DFT results

Task: estimate the DFT-r2SCAN result for monoclinic Al3YN4 (Cm).
Answer: V_zz at the Y nucleus -7.73 ×10²¹ V/m² and EFG asymmetry parameter η at the Y site 0.21